formula & symmetry & system & method & electron affinity (EA) [eV] \\
\hline
Pt2S3Se & P2/m & sheet, 2 layers & r²SCAN+D3(BJ) & 4.79 \\
Cd$_{2}$Rb$_{2}$SSe$_{2}$ & C2/m & (110) face, 4.1 Å thin film & hybrid DFT (HSE06) & 1.90 \\